Simulation summary

[HSE06 ΔSCF on r²SCAN geometries] α-quartz silicon(IV) oxide, complex of Mg incorporated on the Si sublattice and B incorporated on the Si sublattice (Mg_{Si}–B_{Si}), charge -1, atom: Mg with 4 O at 1.83 to 2.03 Å, part of the defect (remark: such values missed their lab check, which had only other elements; the frozen core may make Mg's shifts 10 to 20% too large): Mg 2p BE shift referenced to the magnesium-on-silicon defect with charge -2 = 2.77 eV
[PBEsol ΔSCF on r²SCAN geometries] rhombohedral LaAlO3 in R-3c, Ca on La's site next to Mg on Al's site, charge 0, atom: Mg with 6 O at 1.96 to 2.14 Å, part of the defect (remark: such values missed their lab check, which had only other elements; the frozen core may make Mg's shifts 10 to 20% too large): Mg 2p BE shift referenced to the magnesium-on-aluminum defect with charge -1 = 0.41 eV
[r²SCAN ΔSCF] zinc blende indium monophosphide in F4̄3m, cubic, complex of Sn incorporated on the In sublattice and Mg incorporated on the In sublattice (Sn_{In}–Mg_{In}), charge 0, atom: Mg with 4 P at 2.50 to 2.55 Å, part of the defect (remark: such values missed their lab check, which had only other elements; one k-point can split like atoms by about 0.3 eV; the frozen core may make Mg's shifts 10 to 20% too large): Mg 2p BE shift referenced to the magnesium-on-indium defect with charge -1 = 0.31 eV, initial-state term of ΔE_B(Mg 2p) (reference: Mg on the In site, defect charge -1) = 0.31 eV, final-state contribution to the Mg 2p core-level shift relative to Mg on the In site in charge state -1 = 0.00 eV
[HSE06 ΔSCF on r²SCAN geometries] c-boron nitride, complex of Mg incorporated on the B sublattice and C incorporated on the N sublattice (Mg_{B}–C_{N}), charge 0, atom: Mg with 3 N at 1.83 Å and 1 C at 1.91 Å, part of the defect (remark: such values missed their lab check, which had only other elements; the frozen core may make Mg's shifts 10 to 20% too large; less sure, as charge may have moved towards the hole): Mg 2p BE shift referenced to the magnesium-on-boron defect with charge -1 = 1.78 eV
[HSE06 ΔSCF on r²SCAN geometries] monoclinic zirconium oxide, complex of N incorporated on the O sublattice and Mg incorporated on the Zr sublattice (N_{O}–Mg_{Zr}), charge +3, on the O site with 3 Zr at 2.05 to 2.16 Å, atom: Mg with 6 O at 1.96 to 2.24 Å, part of the defect (remark: such values missed their lab check, which had only other elements; the frozen core may make Mg's shifts 10 to 20% too large): Mg 2p BE shift referenced to the magnesium-on-zirconium defect with charge -2 = 1.12 eV
[HSE06 ΔSCF on r²SCAN geometries] MgO in Fm-3m, Re on Mg's site, charge -1, atom: Mg with 6 O at 1.98 to 2.11 Å, 4.2 Å from the defect (remark: such values missed their lab check, which had only other elements; the frozen core may make Mg's shifts 10 to 20% too large): Mg 2p core-electron binding energy shift (ΔCEBE) relative to the pristine lattice = -0.51 eV
[HSE06 ΔSCF on r²SCAN geometries] zinc-blende GaAs in F-43m, Mg on Ga's site next to Te on As's site, charge 0, atom: Mg with 3 As at 2.51 Å and 1 Te at 2.75 Å, part of the defect (remark: such values missed their lab check, which had only other elements; one k-point can split like atoms by about 0.3 eV; the frozen core may make Mg's shifts 10 to 20% too large): Mg 2p BE shift referenced to the magnesium-on-gallium defect with charge -1 = 0.49 eV
[HSE06 ΔSCF on r²SCAN geometries] cubic gallium monophosphide, complex of O incorporated on the P sublattice and Mg incorporated on the Ga sublattice (O_{P}–Mg_{Ga}), charge -2, atom: Mg with 1 O at 1.98 Å, 3 P at 2.58 to 2.63 Å and 1 Ga at 2.88 Å, part of the defect (remark: such values missed their lab check, which had only other elements; one k-point can split like atoms by about 0.3 eV; the frozen core may make Mg's shifts 10 to 20% too large): Mg 2p BE shift referenced to the magnesium-on-gallium defect with charge -1 = 0.23 eV